DFT (PBEsol) gives Ti2Zr2HfN5 (No. 166) a lattice constant a of 3.128 angstrom, a length of lattice vector c of 38.02 angstrom, a crystal density of 8.143 g/cm3, a mean nearest-neighbor separation of 2.187 angstrom, a distance from hafnium to the closest atom in its first coordination shell of 2.214 angstrom and a longest Hf–neighbour distance in the first coordination sphere of 2.214 angstrom.
PET-OMat-S (machine-learned potential) gives TiWSi2 (No. 26) (-1.5% [010] uniaxial strain) a strain energy of 3.813 meV/atom and a σ_uniaxial (tensile > 0) of -5.570 GPa.
DFT-LDA gives Mo2Re2TaP5 (No. 38) (at 7.5 GPa) a volume of 14 A^3/atom.
DFT (PBE) gives trirutile-type TiLi2F6 (-1% [100] uniaxial strain) a calculated E_gap of 4.5 eV.
r2SCAN meta-GGA gives AlGaS3 (No. 148) a hole conductivity effective mass (directional harmonic mean) of 0.652 m_e.
DFT (PBEsol) gives Cr2ZrN3 (No. 164) (remark: doubtful) a maximum atom-resolved spin moment of 2.074 μB.
DFT-LDA predicts that rock-salt MgSe (No. 225) has an electron effective mass m* of 0.27 m_e.
DFT (PBE) predicts that a 2D form of NbTaPdS6 has a work function Φ of 5.5 eV.